Calculated properties

formula  system  functional  remark  result
MnP-type nickel monosilicide  aluminum dopant on a nickel site paired with a nickel monovacancy, in the lowest form on its migration path  PBEsol  a rival form or path lies close; not checked against measurements  algebraically smallest eigenvalue of Pij, the elastic dipole tensor (positive if the crystal expands) -0.1 eV; median of the three elastic dipole tensor eigenvalues (positive when the crystal tends to expand) 2.4 eV; maximum eigenvalue of the elastic dipole tensor Pij (positive = expansive) 4.9 eV
bare (1̄11)-oriented monoclinic HfO₂ surface  ordered monolayer of the thiol C6HF5S (R-SH → RS* + H*, R = pentafluorophenyl, H* on a surface anion), 3.44 molecules per nm², 3 per cell  BEEF-vdW on rev-vdW-DF2 geometries  not checked against measurements  per-molecule reaction energy ΔEr (from the uncoated surface and gaseous reactant, ΔEr < 0 favorable) -1.08 eV
low-density amorphous structure of InGaZnO₄ at 5.53 grams per cubic centimetre  In atom (with a share of the trapped electrons; neighbours O at 2.14, 2.18, 2.18 and 2.59 Å; nearest metal Zn at 2.64 Å; 2.88 Å from the defect) at an O vacancy holding one H (charge -1; as H on metal; the missing O was bonded to 1 Ga and 2 Zn; nearest metals Ga at 1.8 Å, Zn at 2.1 Å, Zn at 2.6 Å, In at 2.9 Å and Ga at 3.1 Å)  LAK ΔSCF on r²SCAN geometries  not checked against measurements; a learned potential made the glass; the structure isn't a minimum in HSE06; it may ionize in a larger cell; metals trap two of the electrons, and in HSE06 such forms are almost never as stable as charge +1; includes a lasting rearrangement of the glass; without the cell's charged background, about 0.2 eV higher per unit of positive charge  EB(In 3d) − ⟨EB(In 3d, defect-free film)⟩ -0.70 eV
aqueous cleavage of the Hf-O bond of Hf(OH)3-OSi(OH)3 (a cluster model of a silicate of Hf) by water  3 further explicit waters, in pure water, hydrolysis  ωB97M-V/C-PCM//B3LYP-D4  this method missed its lab check; the change with temperature is unreliable; the metal has fewer neighbors than in many solids, so may react far more easily than its film; the metal may hold too few waters; ωB97M-V's barriers on metals are below measured ones; forms with a further bridge, which can be much lower, were left out  log₁₀(k_TST/s⁻¹) per bond (pure H₂O, 80 °C) 3.0; log₁₀(k_TST/s⁻¹) per bond (pure H₂O, 160 °C) 4.7
reaction Rh(acac)(cod)* → Rh(cod)* + acac* on Rh(111) precovered with 3.8 NH per nm²  1.57 nm² cell, acac: acetylacetonate, cod: 1,5-cyclooctadiene  rev-vdW-DF2  this method missed its lab check on clean surfaces' barriers; any barrier to entering the layer is left out; DFT didn't follow the whole path  transition-state energy referenced to the vapor-phase reactant -1.57 eV
charge-compensated Gd/Sc co-doped polar orthorhombic ZrO₂ (Pca2_1) with Gd on 6.25% and Sc on 6.25% of cation sites and vacancies on 3.12% of O sites  stress-free, one quasi-random Zr28Gd2Sc2O62 cell, uniform polarization reversal with the polar and spacer layers swapping roles  r²SCAN+rVV10  a more distorted form of the stress-free polar phase is lower; 4f levels left out  transition-state volume per cation 34.24 Å3; calculated bandgap (at the transition state) 4.19 eV
Ru(Me-amd)2 adsorbed on Ru(10-15)  Me-amd: N,N'-dimethylacetamidinate  RPBE//rev-vdW-DF2  the same calculation in rev-vdW-DF2 missed its lab check  formation energy ΔEf with respect to solid ruthenium and gaseous CH₄, NH₃ and H₂ 9.38 eV
gas-phase dissociation AlMe(SiH3) → Al(SiH3) + CH3  -  B2GP-PLYP-D3(BJ)//ωB97X-D3(BJ)  not checked against measurements  bond dissociation energy D_0 2.05 eV